Q: What does PBEsol give for copper tantalum sulfide in P-43m?
A: The volume per atom is 18.2 Å^3/atom.

Task: estimate the SCAN result for Br3K2Rb in P-3m1.
Answer: calculated band gap 4.87 eV